Calculations on a substitutional Cu impurity at the Mg site in Mg₂Pt₉Ag in P4/mmm, #123 (substituted fraction x = 1/4) with rev-vdW-DF2 yield a density of states N(E) averaged over approximately EF ± 0.4 eV of 0.818 states/eV per atom.

Calculations on a neutral As vacancy in Sc2PAs in R-3m (28-atom cell, from the pure elements) with r²SCAN yield a formation enthalpy of 3.20 eV.

Calculations on LaY₂Fe₄Ni₅ in C2, #5 with r²SCAN yield a theoretical density of 7.492 g cm⁻³, a mean nearest-neighbor separation of 2.594 Å, a lattice parameter along the a axis of 8.637 Å, a b lattice parameter of 5.147 Å, a c of 8.797 Å and a lattice parameter β (conventional cell) of 109.1 deg.

With GGA-PBEsol, we obtain for a substitutional Al impurity at the Ge site in Co₅Ge₃ in P6₃/mcm, #193 (substituted fraction x = 1/12) a substitution energy E_sub of -0.32 eV.

Calculations on a (101) slab of ordered Nb₂W₂.₅Mo₀.₅ in P4/mmm, #123 (film thickness 12.5 Å) with GGA-PBEsol yield a density of states N(E) averaged over approximately EF ± 0.2 eV of 0.839 states/eV per atom.

Calculations on a neutral vacancy on the Sn sublattice (site 2 of 7) in ordered Sn₀.₄₃₇₅Ge₀.₅₆₂₅ in P3m1, #156 (48-atom supercell, Ge-rich conditions) with mBEEF (remark: doubtful: it includes the strain energy of another functional's geometry) yield a formation enthalpy of 2.83 eV.

Calculations on a (110) slab of BaIr₈P₄ in I4/m, #87 (film thickness 7.3 Å) with GGA-PBEsol yield a surface energy of 2.08 J/m2.

Calculations on a (010) slab of ZrTiN in C2/m, #12 (film thickness 4.7 Å) with r²SCAN yield a surface energy of 2.27 J/m2.